At the SOGGA level, a (010) slab of Ca2Mg3Au2Ga in Cm, No. 8 (8.7-Å-thick slab) (remark: doubtful) shows a DOS within ~0.2 eV of E_F of 0.613 states/eV per atom.

According to DFT-LDA, Co5Al3 in Cmmm, No. 65 has a DOS within ~0.4 eV of E_F of 0.935 states/eV per atom, an electron spin polarization in an energy window around E_F of -40.39 % and a largest atomic spin magnetic moment of 1.569 Bohr magnetons.

According to r2SCAN-L, Rb2HgC4N4 in I41/amd has a calculated largest energy gap near the Fermi level of 6.120 eV and a calculated gap between the highest occupied and lowest unoccupied levels of 6.120 eV.

At the r²SCAN level, a (100) film of Nb2In5 (about 10 Å thick, with Al for the outermost In) shows a DOS within ~0.2 eV of E_F of 0.722 states/eV per atom.

At the r²SCAN level, UReB4 in Cmmm, No. 65 shows an a-axis length of 7.281 angstrom, a cell parameter along the b axis of 9.321 angstrom and a c of 3.598 angstrom.

According to GGA-PBEsol, a neutral Si interstitial in GeSi13 in R3 (28-atom cell, Si-rich) has a ΔE_f of 3.20 eV.

At the MS1 level, MgSc2Fe in P4/mmm, No. 123 (remark: doubtful: it includes the strain energy of another functional's geometry) shows an E_f of -0.15 eV atom⁻¹.

According to GGA-PBEsol, a (11-20) slab of LaAuSi in P-6m2, No. 187 (6.5-Å-thick slab) has a calculated E_g of 0.00 eV.

According to GGA-PBEsol, a (100) slab of YFe2BSi in I4mm, No. 107 (5.6-Å-thick slab) (remark: doubtful) has an electron spin polarization in an energy window around E_F of -35.75 %.

According to HSE, ZrIr2Cu in P4/mmm, No. 123 has a DOS within ~0.4 eV of E_F of 0.577 states/eV per atom, an arithmetic mean of the Voigt and Reuss shear moduli of 107.5 GPa, a polycrystalline Young's modulus (Hill) of 279.7 GPa, an elastic modulus C11 of 344.5 GPa, an elastic modulus C12 of 162.7 GPa and an elastic modulus C13 of 190.5 GPa.

According to r²SCAN, a (110) slab of Fe3AlSi2 in P4/mmm, No. 123 (3.9-Å-thick slab) has a magnetic moment per atom of 1.14 μB/atom.

According to BEEF-vdW, GdScCu8Ga2 in P-4m2, No. 115 has a largest atomic spin magnetic moment of 6.765 Bohr magnetons.

At the HSE level, a neutral I vacancy (2-fold site) in a sheet of YI3 (32-atom cell) shows a calculated largest energy gap near the Fermi level of 1.902 eV, a net μ_spin per cell of 1 Bohr magnetons and a largest atomic spin magnetic moment of 0.240 Bohr magnetons.

According to PET-OMat-S (machine-learned potential), Pt(Cu) in YbPdCu4 in F-43m, No. 216 (1 in every 16 substituted) has a ΔE_sub of -1.08 eV.

At the r²SCAN level, a (110) slab of PtGaGe in F-43m, No. 216 (6.3-Å-thick slab) shows a calculated E_g of 0.00 eV.

According to r²SCAN, neutral V(P) (site 3 of 3) in In4Al3P3As4 in P1, No. 1 (vs. pure elements, 42 atoms/cell) (remark: doubtful) has a ΔE_f of 3.03 eV.